Task: estimate the r²SCAN result for ZrTiN<sub>2</sub>H<sub>2</sub> in P4mm.
Answer: E<sub>mix</sub> (ref. ZrNH and TiNH, both P4/nmm) 30.66 meV per atom